Computed values

1. N-doped Si (Fd-3m, 2.3×10²⁰ cm⁻³, 0.463 at.% substitutional N), periodic array of neutral dopants, at the undoped r2SCAN lattice, site symmetry 3m, no spin-orbit coupling: r2SCAN (remark: not checked against measurements; another form is close in energy, and other methods may prefer it) net magnetisation per impurity atom 1 μB, spin magnetic moment at the N site 0.05 μB, local magnetic moment on the neighbors of N 0.23 μB
2. V-doped Si (Fd-3m, 7.7×10²⁰ cm⁻³, 1.56 at.% substitutional V), periodic array of neutral dopants, at the undoped r2SCAN lattice, no spin-orbit coupling: HSE06 on r2SCAN geometries (remark: not checked against measurements; unreliable, as the coarse k-mesh may polarize the carriers falsely; its carriers are neither clearly free nor bound) net magnetisation per impurity atom 3 μB, spin magnetic moment at the V site 2.33 μB, local magnetic moment on the neighbors of V -0.05 μB
3. bulk AlN (P63mc) in which tellurium occupies 2.78% of the nitrogen positions (impurity density 1.3×10²¹ cm⁻³), periodic array of neutral dopants, at the undoped r2SCAN lattice, site symmetry m, no spin-orbit coupling: TASK on r2SCAN geometries (remark: not checked against measurements) net magnetisation per impurity atom 1 μB, spin magnetic moment at the Te site 0.00 μB, local magnetic moment on the neighbors of Te 0.16 μB
4. 2H-MoSe2 (space group P63/mmc) doped with 2.0×10²¹ cm⁻³ chlorine occupying 6.25% of the selenium sites, bulk layered crystal, periodic array of neutral dopants, at the undoped r2SCAN+rVV10 lattice, site symmetry 3m, no spin-orbit coupling: r2SCAN on r2SCAN+rVV10 geometries (remark: not checked against measurements; another form is close in energy, and other methods may prefer it) net magnetisation per impurity atom 0.90 μB, spin magnetic moment at the Cl site 0.04 μB, local magnetic moment on the neighbors of Cl 0.97 μB
5. Re-substituted β-Ga2O3 (C2/m, Re on Ga sites, Re/(Re+Ga) = 4.17 at.%, 1.6×10²¹ cm⁻³), periodic array of neutral dopants, site beside 6 O, at the undoped r2SCAN lattice, site symmetry m, no spin-orbit coupling: HSE06 on r2SCAN geometries (remark: not checked against measurements) net magnetisation per impurity atom 2 μB, spin magnetic moment at the Re site 1.65 μB, local magnetic moment on the neighbors of Re 0.11 μB
6. 2H-MoTe2 (space group P63/mmc) doped with 1.6×10²¹ cm⁻³ fluorine occupying 6.25% of the tellurium sites, bulk layered crystal, periodic array of neutral dopants, at the undoped r2SCAN+rVV10 lattice, site symmetry 3m, no spin-orbit coupling: HSE06 on r2SCAN+rVV10 geometries (remark: not checked against measurements; another form is close in energy, and other methods may prefer it) net magnetisation per impurity atom 1 μB, spin magnetic moment at the F site 0.00 μB, local magnetic moment on the neighbors of F 0.89 μB
7. bulk GaN (P63mc) in which calcium occupies 2.78% of the gallium positions (impurity density 1.2×10²¹ cm⁻³), periodic array of neutral dopants, at the undoped r2SCAN lattice, no spin-orbit coupling: TASK on r2SCAN geometries (remark: not checked against measurements; its carriers are neither clearly free nor bound) net magnetisation per impurity atom 1 μB, spin magnetic moment at the Ca site 0.04 μB, local magnetic moment on the neighbors of Ca 0.49 μB
8. 1.3×10²¹ cm⁻³ Be-doped SiC (polytype 4H, P63mc, C-site dopant fraction 2.78%), periodic array of neutral dopants, site beside 4 Si (quasi-cubic), at the undoped r2SCAN lattice, site symmetry 3m, no spin-orbit coupling: HSE06 on r2SCAN geometries (remark: not checked against measurements; another form is close in energy, and other methods may prefer it) net magnetisation per impurity atom 2 μB, spin magnetic moment at the Be site 0.43 μB, local magnetic moment on the neighbors of Be 0.40 μB